the reaction Co(CH2CHCH2)(CO)3* → Co(CH2CHCH)(CO)3* + H* on Si-terminated CoSi2(111) precovered with 6.1 CH2CHCH2 per nm², 1.49 nm² cell / rev-vdW-DF2 (remark: the surface itself rearranges) / C-H distance in the transition state (breaking bond) 1.43 Å / magnitude of the transition state's imaginary frequency (rigid slab) 606 cm-1 / net Bader charge on the adsorbate in the transition state -0.94 e / zero-point correction to the forward barrier -0.17 eV
reaction Rh(acac)(cod)* → Rh(cyclo[CCH2CH2CHCHCH2CH2CH])(acac)* + H* on Rh(211) precovered with 7.9 O per nm², 1.78 nm² cell, acac: acetylacetonate, cod: 1,5-cyclooctadiene / rev-vdW-DF2 (remark: the surface itself rearranges) / C-H distance in the transition state (breaking bond) 1.64 Å / magnitude of the transition state's imaginary frequency (rigid slab) 800 cm-1 / net Bader charge on the adsorbate in the transition state 0.64 e / zero-point correction to the forward barrier -0.18 eV